Computed values

We ran DFT (r2SCAN) on Rb3TlV2O8 (space group P-3m1) and found that its mean Bader basin volume V<sub>Bader</sub> of Rb is 24.9 Å^3, its mean Bader basin volume V<sub>Bader</sub> of Tl is 15.0 Å^3, its mean Bader basin volume V<sub>Bader</sub> of V is 7.5 Å^3 and its mean Bader basin volume V<sub>Bader</sub> of O is 16.9 Å^3. When Sc5BTe4 (space group I4/m) is calculated with DFT (r2SCAN), the mean Bader basin volume V<sub>Bader</sub> of Sc is 12.3 Å^3, the mean Bader basin volume V<sub>Bader</sub> of B is 25.5 Å^3 and the mean Bader basin volume V<sub>Bader</sub> of Te is 37.8 Å^3. We ran DFT (r2SCAN) on Nb<sub>4</sub>Fe<sub>3</sub>Si<sub>5</sub> (space group Amm2, No. 38) and found that its mean Bader basin volume V<sub>Bader</sub> of Nb is 14.0 Å^3, its mean Bader basin volume V<sub>Bader</sub> of Fe is 12.0 Å^3 and its mean Bader basin volume V<sub>Bader</sub> of Si is 13.6 Å^3. When Au<sub>2</sub>BiSb (space group R-3m, No. 166) is calculated with r2SCAN+rVV10, the mean Bader basin volume V<sub>Bader</sub> of Au is 24.4 Å^3, the mean Bader basin volume V<sub>Bader</sub> of Bi is 24.6 Å^3 and the mean Bader basin volume V<sub>Bader</sub> of Sb is 22.1 Å^3. We ran DFT (r2SCAN) on MoNi<sub>2</sub>Si<sub>2</sub> (space group P4/mbm, No. 127) and found that its mean Bader basin volume V<sub>Bader</sub> of Mo is 14.6 Å^3, its mean Bader basin volume V<sub>Bader</sub> of Ni is 11.2 Å^3 and its mean Bader basin volume V<sub>Bader</sub> of Si is 11.1 Å^3. We ran DFT (r2SCAN) on Ra<sub>3</sub>SiO<sub>5</sub> (space group I4/mcm, No. 140) and found that its mean Bader basin volume V<sub>Bader</sub> of Ra is 26.5 Å^3, its mean Bader basin volume V<sub>Bader</sub> of Si is 2.8 Å^3 and its mean Bader basin volume V<sub>Bader</sub> of O is 16.1 Å^3. We ran DFT (r2SCAN) on melilite-type Ba<sub>2</sub>CdGe<sub>2</sub>O<sub>7</sub> and found that its mean Bader basin volume V<sub>Bader</sub> of Ba is 25.5 Å^3, its mean Bader basin volume V<sub>Bader</sub> of Cd is 17.9 Å^3, its mean Bader basin volume V<sub>Bader</sub> of Ge is 8.6 Å^3 and its mean Bader basin volume V<sub>Bader</sub> of O is 17.2 Å^3. We ran DFT (r2SCAN) on Li<sub>2</sub>CuNbS<sub>4</sub> (space group Pmn2<sub>1</sub>, No. 31) and found that its mean Bader basin volume V<sub>Bader</sub> of Li is 3.7 Å^3, its mean Bader basin volume V<sub>Bader</sub> of Cu is 14.0 Å^3, its mean Bader basin volume V<sub>Bader</sub> of Nb is 14.6 Å^3 and its mean Bader basin volume V<sub>Bader</sub> of S is 32.2 Å^3.